Simulation summary

β-Si3N4, O_i-C_N associate, charge 0, spin 1/2, on the N site with 3 Si at a mean 1.74 Å, about Cs symmetry, nucleus: N with 3 Si at 1.73 to 1.75 Å, 3.38 Å from the atom with the most spin, mean of 2 alike; HSE; ¹⁴N isotropic hyperfine coupling constant 5.06 MHz; b(¹⁴N) in A∥ = a + 2b 0.90 MHz; CQ(¹⁴N) -2.37 MHz; η 0.05; Voronoi atomic spin population ρ 0.016 electrons; s-projected spin magnetization within the atom's PAW sphere 0.002 electrons